LiFe3Ni12 (P4/mmm) was studied in r2SCAN, where its first-stage gravimetric S uptake capacity equals 1.8 %.

YCuPb (P63mc) was studied in r2SCAN, where its first-stage gravimetric S uptake capacity equals 10.7 %.